Calculated properties

When a C atom (bonded to 2 N and C; one of 2 alike) of intact adsorbed bis(N,N'-diisopropylacetamidinato)magnesium on OH-terminated α-cristobalite SiO₂(101) bearing 4.9 single Si–OH groups per square nanometer (at a coverage of 0.61/nm²) is calculated with r2SCAN ΔSCF on r2SCAN+rVV10 geometries (remark: its lab check passed, but had no case like this; at best metastable, as a reacted form is lower), the C 1s binding energy (referenced to the vacuum level of the adsorbate-free surface, calibrated to one measured line) is 291.81 eV.
When a C atom (bonded to N and 3 C) of intact adsorbed Ta(NtBu)(NEt2)3 on bare Ru(0001) slab (at a coverage of 0.63/nm²) is calculated with PBEsol ΔSCF on r2SCAN+rVV10 geometries (remark: its lab check passed, but had no case like this), the C 1s binding energy (referenced to the Fermi level, calibrated to one measured line) is 286.08 eV.
When a C atom (in C8H13Pt; bonded to 3 C, and to N of the surface) of reacted Pt(MeCp)Me3 (split into C8H13Pt (on Ga and N) and CH3 (on Ga)) on bare GaN(101̄0) surface (at a coverage of 1.01/nm²) is calculated with PBEsol ΔSCF on r2SCAN+rVV10 geometries (remark: its lab check passed, but had no case like this; other products may be lower), the C 1s binding energy (referenced to the vacuum level of the adsorbate-free surface, calibrated to one measured line) is 291.63 eV.
When a C atom (bonded to H and 2 C, and to Ir of the surface; one of 3 alike) of intact adsorbed HfCp(NMe2)3 on bare Ir(111) (coverage 0.98 per nm²) is calculated with RPBE ΔSCF on r2SCAN+rVV10 geometries (remark: its lab check passed, but had no case like this; partly dissociated, with a bond stretched by over 18%), the C 1s binding energy (referenced to the Fermi level, calibrated to one measured line) is 283.71 eV.
We ran PBEsol ΔSCF on r2SCAN+rVV10 geometries on a C atom (in C2H6Al; bonded to 3 H and Al; one of 2 alike) of the adsorbed product of the step AlMe3 → AlMe2* + Me* on bare MgO(100) surface (at a coverage of 0.71/nm²) (remark: its lab check passed, but had no case like this; the product may have lower forms) and found that its C 1s binding energy (referenced to the vacuum level of the adsorbate-free surface, calibrated to one measured line) is 287.72 eV.
We ran PBEsol ΔSCF on r2SCAN+rVV10 geometries on a C atom (bonded to 2 H and 2 C; one of 2 alike) of intact adsorbed (benzene)(1,3-cyclohexadiene)ruthenium on bare W(110) slab (at a coverage of 0.88/nm²) (remark: its lab check passed, but had no case like this; partly dissociated, with a bond stretched by over 18%) and found that its C 1s binding energy (referenced to the Fermi level, calibrated to one measured line) is 285.07 eV.
We ran RPBE ΔSCF on r2SCAN+rVV10 geometries on a C atom (bonded to H, 2 C and Ru; one of 5 alike) of intact adsorbed RuCpEt(CO)2 on bare TiN(100) (coverage 0.86 per nm²) (remark: its lab check passed, but had no case like this; the hole is probably overscreened in this small cell; a charge-transfer final state, so the main line may lie higher) and found that its C 1s binding energy (referenced to the Fermi level, calibrated to one measured line) is 285.51 eV.
When a C atom (bonded to O and Co; one of 5 alike) of intact adsorbed dicobalt hexacarbonyl tert-butylacetylene on bare m-HfO₂(1̄11) surface (at a coverage of 0.76/nm²) is calculated with PBEsol ΔSCF on r2SCAN+rVV10 geometries (remark: its lab check passed, but had no case like this; at best metastable, as a reacted form is lower; less sure, as electrons probably drifted into a level that the hole pulls down), the C 1s binding energy (referenced to the vacuum level of the adsorbate-free surface, calibrated to one measured line) is 292.20 eV.
When a C atom (in C6H18N3Sn; bonded to 3 H and N; one of 6 alike) of reacted Sn(NMe2)4 (split into C6H18N3Sn (on Cu) and C2H6N (on Cu)) on bare Cu(111) (coverage 0.67 per nm²) is calculated with r2SCAN ΔSCF on r2SCAN+rVV10 geometries (remark: its lab check passed, but had no case like this; other products may be lower), the C 1s binding energy (referenced to the Fermi level, calibrated to one measured line) is 284.95 eV.
We ran r2SCAN ΔSCF on r2SCAN+rVV10 geometries on a C atom (bonded to 3 H and C; one of 4 alike) of intact adsorbed Si(OEt)4 on bare monoclinic ZrO2(-111) (coverage 0.75 per nm²) (remark: its lab check passed, but had no case like this) and found that its C 1s binding energy (referenced to the vacuum level of the adsorbate-free surface, calibrated to one measured line) is 290.25 eV.
When a C atom (in C5H14NSi; bonded to 3 H and N) of reacted SiMe3(NMe2) (split into C5H14NSi (on Ti) and H (on Ti)) on bare Ti(0001) slab (at a coverage of 0.84/nm²) is calculated with PBEsol ΔSCF on r2SCAN+rVV10 geometries (remark: its lab check passed, but had no case like this; other products may be lower), the C 1s binding energy (referenced to the Fermi level, calibrated to one measured line) is 285.81 eV.
We ran PBEsol ΔSCF on r2SCAN+rVV10 geometries on a C atom (in C2H5Zn; bonded to 2 H, C and Zn) of the adsorbed product of the step O-H* + ZnEt2 → O-ZnEt* + C2H6 on Si0.5Ge0.5(100), with OH on each dimer's Si and H on its Ge, on alternate sides of the row (coverage 0.82 per nm²) (remark: its lab check passed, but had no case like this; one random arrangement of the alloy; the product may have lower forms) and found that its C 1s binding energy (referenced to the vacuum level of the adsorbate-free surface, calibrated to one measured line) is 289.06 eV.